Simulation summary

Calculations on Ca₂Sr₂As₂O (Cmm2) (-2% (100) biaxial strain) with PBE0@PBE yield a theoretical band gap of 2.58 eV.
With PBE0, we obtain for wurtzite AlAs (P6₃mc) ((0001)-plane biaxial strain: +3%, cell clamped out of plane) a theoretical band gap of 2.72 eV. As measured, unstrained AlAs (F-43m) has a band gap of 2.16 eV (approximate).
With HSE06 hybrid DFT, we obtain for ordered PbS₀.₂Te₀.₈ (I4/mmm) ((001)-plane biaxial strain: +2%, cell clamped out of plane) a theoretical band gap of 0.86 eV.
Calculations on CoAgSi2 (Pmc21) with DFT (PBEsol) yield a theoretical band gap of 0.00 eV.